Calculated properties

* reaction AlH(Me-amd)* → Al(Me-amd)* + H* on Ru(0001), Me-amd: N,N'-dimethylacetamidinate: harmonic transition-state theory on r²SCAN+rVV10//rev-vdW-DF2 (remark: the same calculation in rev-vdW-DF2 missed its lab check on barriers) base-10 logarithm of the forward reaction rate constant in s⁻¹ at 200 °C 11.9, base-10 logarithm of the forward reaction rate constant in s⁻¹ at 300 °C 11.5, base-10 logarithm of the forward reaction rate constant in s⁻¹ at 400 °C 11.2